DFT-r2SCAN run on antiperovskite Ca3SbN, neutral point defect V_N, N-rich finished: E_f = 3.21 eV